{"formula": "Y2MgRh2", "sg": "P4/mbm", "xc": "DFT-PBEsol", "E_form [eV/atom]": -0.63}
{"formula": "MgBeSc2O5", "sg": "Pbam", "xc": "DFT-HSE06", "calculated bandgap energy [eV]": 5.93}
{"formula": "LiLa7Ta7IO32", "sg": "P1", "xc": "r2SCANh", "total magnetic moment per atom [μB/atom]": 0.00}
{"formula": "Si12O23", "sg": "C2", "xc": "DFT-HSE06", "calculated bandgap energy [eV]": 5.74}